Simulation summary

Mo5NbTi2 in I4/mmm, neutral Mo_Nb center, supercell size: 32 atoms
functional: HSE03
average DOS within approximately ±0.4 eV of the Fermi level: 0.892 states/eV per atom

L12 Pt3Ag in Pm-3m
functional: PBEsol
average DOS within approximately ±0.4 eV of the Fermi level: 0.878 states/eV per atom

ZnRh2LaSi in P4/nmm
functional: AM05
average DOS within approximately ±0.4 eV of the Fermi level: 0.453 states/eV per atom

Ru6IrAg in P4/mmm
functional: optPBE-vdW
average DOS within approximately ±0.4 eV of the Fermi level: 1.196 states/eV per atom

Bi2AgSbTe4 in I4/mmm
functional: OFR2
average DOS within approximately ±0.4 eV of the Fermi level: 0.485 states/eV per atom

CsCl-type RhIn in Pm-3m, Si substituting for In, 12.5% Si
functional: HSE06
average DOS within approximately ±0.4 eV of the Fermi level: 0.473 states/eV per atom

CuIr2Sc3 in P4/mmm, neutral v_Sc center (8-fold site), supercell size: 24 atoms
functional: HSE06
average DOS within approximately ±0.4 eV of the Fermi level: 0.419 states/eV per atom

GaZn2Sc3 in P4/mmm
functional: r²SCAN+D3(BJ)+SOC
average DOS within approximately ±0.4 eV of the Fermi level: 0.642 states/eV per atom